Computed values

[rev-vdW-DF2] reaction MoH(Cp)* → Mo(Cp)* + H* on Mo/Si-terminated tetragonal MoSi2(110): Mo-H distance in the transition state (breaking bond) = 2.71 Å, magnitude of the transition state's imaginary frequency (rigid slab) = 304 cm-1, net Bader charge on the adsorbate in the transition state = -0.10 e, zero-point correction to the forward barrier = -0.05 eV